First-principles data

Calculations on rhombohedral Br6GeHf (R3, no. 146) with r2SCAN yield a G-modulus of 5 GPa and a modulus of elasticity of 14 GPa.
Calculations on tetragonal AlO6W2 (P42/mnm, no. 136) with r2SCAN yield a G-modulus of 153 GPa and a modulus of elasticity of 390 GPa.
Calculations on tetragonal Ac2Ge2In (P4/mbm, no. 127) with PBEsol yield a G-modulus of 31 GPa and a modulus of elasticity of 79 GPa.
With r2SCAN, we obtain for orthorhombic O4Sc3 (Cmmm, no. 65) a G-modulus of 99 GPa and a modulus of elasticity of 242 GPa.
With r2SCAN, we obtain for B2 LaMg (Pm-3m, no. 221) a G-modulus of 21 GPa and a modulus of elasticity of 53 GPa.
Calculations on V3Ni2SiO (Fd-3m) with r2SCAN yield a G-modulus of 139 GPa and a modulus of elasticity of 339 GPa.
With r2SCAN, we obtain for cubic Au3Mn (Pm-3m, no. 221) a G-modulus of 25 GPa and a modulus of elasticity of 69 GPa.
Calculations on MgZnO2 (P4/nmm) with r2SCAN yield a G-modulus of 101 GPa and a modulus of elasticity of 255 GPa.
Calculations on monoclinic AgCuSiTe3 (Cc, no. 9) with r²SCAN+rVV10 yield a G-modulus of 20 GPa and a modulus of elasticity of 55 GPa.
Calculations on hexagonal TiBr2 (titanium(II) bromide) (P63/mmc, no. 194) with r²SCAN+D4 yield a G-modulus of 15 GPa and a modulus of elasticity of 37 GPa.
Calculations on trigonal LiMgNaTe2 (P3m1, no. 156) with r²SCAN+rVV10 yield a G-modulus of 15 GPa and a modulus of elasticity of 37.9 GPa.
Calculations on tetragonal CuNi8 (I4/mmm, no. 139) with r2SCAN yield a G-modulus of 95 GPa and a modulus of elasticity of 249 GPa.
Calculations on orthorhombic AlBO3 (aluminium orthoborate) (Cmcm, no. 63) with r2SCAN yield a G-modulus of 108 GPa and a modulus of elasticity of 274 GPa.
Calculations on tetragonal CaCu2K4O4 (P41212, no. 92) with r²SCAN+U yield a G-modulus of 9 GPa and a modulus of elasticity of 25 GPa.
Calculations on cubic CdLa6Y (Fm-3m, no. 225) with r2SCAN yield a G-modulus of 18 GPa and a modulus of elasticity of 46 GPa.
With PBEsol, we obtain for tetragonal AlTb2 (I4/mcm, no. 140) a G-modulus of 19 GPa and a modulus of elasticity of 50 GPa.
With r²SCAN+rVV10, we obtain for tetragonal AsIZn2 (I-42d, no. 122) a G-modulus of 19 GPa and a modulus of elasticity of 50 GPa.
With r2SCAN, we obtain for rhombohedral Be7O6S (R3, no. 146) a G-modulus of 133 GPa and a modulus of elasticity of 324 GPa.
Calculations on trigonal CoMoTe4 (P3m1, no. 156) with r²SCAN+rVV10 yield a G-modulus of 26 GPa and a modulus of elasticity of 67 GPa.
Calculations on tetragonal HfZrO4 (hafnium zirconate) (P-4m2, no. 115) with r2SCAN yield a G-modulus of 63 GPa and a modulus of elasticity of 171 GPa.
Calculations on rhombohedral KMnO4V (R-3, no. 148) with r²SCAN+U yield a G-modulus of 24 GPa and a modulus of elasticity of 64 GPa.
Calculations on ZnSeS2 (Ama2) with r2SCAN yield a G-modulus of 13 GPa and a modulus of elasticity of 35 GPa.
With r2SCAN, we obtain for orthorhombic C4PaTh3 (Cmmm, no. 65) a G-modulus of 81 GPa and a modulus of elasticity of 205 GPa.
With r²SCAN+rVV10, we obtain for monoclinic Cd4Cs2HgSe8Sn (C2/c, no. 15) a G-modulus of 10 GPa and a modulus of elasticity of 27 GPa.
With r²SCAN+rVV10, we obtain for rhombohedral As10Cs3In13 (R3m, no. 160) a G-modulus of 26 GPa and a modulus of elasticity of 66 GPa.
Calculations on cubic Cu6MnPd (Fm-3m, no. 225) with r2SCAN yield a G-modulus of 51 GPa and a modulus of elasticity of 137 GPa.
Calculations on orthorhombic MnB4 (manganese tetraboride) (Pnnm, no. 58) with r2SCAN yield a G-modulus of 263 GPa and a modulus of elasticity of 601 GPa.
Calculations on monoclinic Al3O6Y (C2/c, no. 15) with r2SCAN yield a G-modulus of 90 GPa and a modulus of elasticity of 230 GPa.
Calculations on tetragonal Os3Sc13Te8 (P-4n2, no. 118) with r²SCAN+rVV10 yield a G-modulus of 40 GPa and a modulus of elasticity of 101 GPa.
With r2SCAN, we obtain for orthorhombic B12Sc5Ta2 (Immm, no. 71) a G-modulus of 197 GPa and a modulus of elasticity of 443 GPa.
Calculations on hexagonal GeYZn (P63/mmc, no. 194) with r2SCAN yield a G-modulus of 62 GPa and a modulus of elasticity of 150 GPa.
With r2SCAN, we obtain for Mg4Pt3H5 (I4mm) a G-modulus of 48 GPa and a modulus of elasticity of 124 GPa.